DFT results

compound & space group & theory & directionally averaged hole effective mass (harmonic mean) [m_e] & Γ-point frequency of the computational cell's topmost phonon branch [cm^-1] & ΔH$_{mix}$ relative to Rb$_{2}$InBiCl$_{6}$ (R3) and Rb$_{2}$InBiBr$_{6}$ (R3) [meV/atom] \\
\hline
Rb$_{2}$InBiBr$_{4}$Cl$_{2}$ & P1, #1 & DFT-r2SCAN & 0.247 & 217.9 & 0.489 \\